First-principles data

According to MACE-MPA-0 (machine-learned potential), monoclinic In2Ga2AlSbAs4 [Cm, #8] has a volume of 27 Å³ per atom. According to DFT-LDA, a S dopant on a Se site (S_Se) in trigonal PdTeSe [P3m1, #156] (1 out of 9) has a substitution energy E_sub of 0.0 eV. Measurements on bulk SiC (2H, P63mc) find a band gap of 3.3 eV (indirect). At the PBE0@PBE level, the (11-20) surface of 2H-SiC [P63mc] (4.6 Å film, hydrogen-capped) shows a computed energy band gap of 5.4 eV. At the r2SCAN+D3(BJ) level, a neutral Br vacancy in Sr2CuO2Br2 [I4/mmm] (35-atom cell) shows a DOS within ~0.4 eV of E_F of 0.096 states/eV per atom. At the DFT (PBEsol) level, trigonal In2AlAs2Sb [P3m1, #156] shows a computed energy band gap of 0.0 eV. According to DFT-LDA, a neutral Te-site vacancy (V_Te) in orthorhombic Mg3ZnS2Te2 [Cmm2, #35] (32-atom cell, chemical potentials of the pure elements) (remark: doubtful: it includes the strain energy of another functional's geometry) has a formation energy of 3.1 eV. According to DFT (PBEsol), monoclinic MgSc2GeO6(010) surface [P2_1/c, #14] (t_film = 8.0 Å) has an electron affinity of 3.3 eV. According to DFT (PBEsol), a sheet of Pb4S3O has an electron effective mass m* of 1.27 mₑ. According to r2SCAN meta-GGA, rhombohedral TiTaC2 [R-3m, #166] has a volume of 11 Å³ per atom. According to PET-MAD-S 1.6 (machine-learned potential), monoclinic WGeSi [Cm, #8] has a Hill shear modulus of 153.7 GPa, an E_Hill of 362.9 GPa and a ν_H of 0.181. According to PET-MAD-S 1.6 (machine-learned potential), monoclinic Ge2STe(010) surface [Cm, #8] (t_film = 13.9 Å) has a γ_surf of 0.3 J/m^2. As measured, MgO (Fm-3m) has an electron affinity of 1 eV. At the PBE+D3 level, the (110) surface of cubic MgO (magnesium monoxide) [Fm-3m, #225] (t_film = 10.5 Å) shows an electron affinity of 2.6 eV. At the PBE+D4 level, rhombohedral In2PSb(11-20) surface [R-3m, #166] (t_film = 4.0 Å) (remark: doubtful) shows a DOS within ~0.2 eV of E_F of 0.281 states/eV per atom. According to HSE06@PBE, the (001) surface of cubic RbF (rubidium fluoride) [Fm-3m, #225] (t_film = 16.4 Å) has an electron affinity of 0.6 eV. According to rev-vdW-DF2, monoclinic MnNiP2S6 [C2, #5] has a volume of 19 Å³ per atom. At the PBE+D3 level, a neutral F-site vacancy (V_F) (next to 1 Mg and 2 Zn) in orthorhombic MgZnF4 [Cmmm, #65] (24-atom supercell at -2% (001) epitaxial strain ({001} in tetragonal indexing), pure-element chemical potentials) (remark: doubtful: a missing or small moment may come from starting with too little spin, or none) shows a formation energy of 6.1 eV. According to DFT (PBEsol), monoclinic NaSc2AgO4(010) surface [C2/m, #12] (t_film = 6.4 Å) has a mean nearest-neighbor separation of 2.027 Å, an extent of the slab's atomic coordinates along the surface normal of 5.490 Å and a shortest interatomic contact of 1.933 Å. According to r2SCAN+rVV10, a (001)-oriented slab of Nb (columbium) (≈12 Å thick, Nb → Fe substitution at the outermost Nb sites) has a WF of 4.3 eV. At the DFT (PBEsol) level, a neutral Ti-on-Cu antisite defect (Ti_Cu) in tetragonal Ti2AlCu [P4/mmm, #123] (32-atom cell, chemical potentials of the pure elements) shows a formation energy of 0.9 eV. According to DFT (PBEsol), the (10-10) surface of CoAl [P63/mmc] (4.6 Å film) (remark: doubtful: the cells may differ in a second way, such as a distortion that only some of them made, so their differences needn't come from the stated change) has a γ_surf of 1.5 J/m^2. According to MEAM (force field), MnFeNi [I4mm] (remark: not the ground state) has a volume of 12 Å³ per atom. According to PBE+D3(BJ), a neutral As-on-In antisite defect (As_In) (next to 4 P) in tetragonal In3P2As [I-4m2, #119] (30-atom cell, chemical potentials of the pure elements) (remark: doubtful: it includes the strain energy of another functional's geometry) has a formation energy of 1.7 eV. According to DFT (PBEsol), the (001) surface of orthorhombic FeSb2 (iron diantimonide) [Pnnm, #58] (t_film = 7.8 Å) (remark: doubtful) has a γ_surf of 1.3 J/m^2. At the HSE06@PBE level, the (110) surface of chalcopyrite ZnSiP2 [I-42d] (7.6 Å film) shows an ionisation energy of 6.0 eV.